At the DFT-HSE06 level, MAX-phase AlTi2N (+0.5% biaxial strain in the (0001) plane) shows a wavenumber of the lowest-lying optical phonon at the Brillouin zone centre (negative if imaginary) of 110.4 cm-1.
According to MACE-MPA-0+D3(BJ) (machine-learned potential), Zr2Cd3Cs2S8 (P-1, No. 2) (remark: without LO-TO splitting) has a top zone-centre optical mode of 378 cm-1.
At the r²SCAN+rVV10 level, MgIn2Se4 (magnesium indium selenide) (R-3m, No. 166) shows a calculated band-gap energy of 0.85 eV.
At the DFT-r2SCAN level, NiCuAg8 (Cmmm, No. 65) (-3% biaxial strain in the (001) plane) (remark: doubtful) shows a strain energy Es of 12.01 meV atom⁻¹.
According to DFT-HSE06, Cu2Se (dicopper selenide) (P4_32_12, No. 96) (remark: doubtful: it relaxed to a cell whose proportions differ from the given one's by over 8%) has a calculated band-gap energy of 1.21 eV. When Cu2Se (phase not stated) is measured, the band gap is 1.2 eV (298 K, direct).
According to MACE-MPA-0 (machine-learned potential), InTiZr4 (P4/mmm, No. 123) (remark: without LO-TO splitting) has a top zone-centre optical mode of 177 cm-1.
At the DFT-r2SCAN level, Ba4Te3O (Pm-3m, No. 221) (remark: doubtful: the cell and its end members may not have kept one structure) shows an excess enthalpy over a mechanical mixture of Fm-3m BaO and Fm-3m BaTe of 337.1 meV atom⁻¹.
According to HSE06+D3(BJ), β-vanadia (+2.4% uniaxial strain along [100], other dimensions held) has a calculated band-gap energy of 3.07 eV. Experimentally, V2O5 (phase not stated) has an optical gap of 2.2 eV (undoped).
At the PET-OMAD-S (machine-learned potential) level, MgCa2SbAs (Cmc2_1, No. 36) shows a V/N of 26.3 A^3/atom.
At the DFT-r2SCAN level, ScLaCa2 (P4mm, No. 99) (on the lattice of Ca2LaY) (remark: doubtful) shows a phonon-limited basal-plane resistivity at 300 K of 113.0 uOhm cm, a c-axis electron-phonon resistivity at 300 K of 156.6 uOhm cm, an e-ph coupling constant of 0.262 and a 300 K electron mean free path of 4.926 nm.
According to DFT-r2SCAN, B2AsSb (P-4m2, No. 115) has a bulk modulus of 119 GPa.
According to DFT-HSE06, GaAgCd2Te4 (I-42m, No. 121) (on the lattice of Mg2AgGaTe4) has a calculated min. direct gap of 1.415 eV.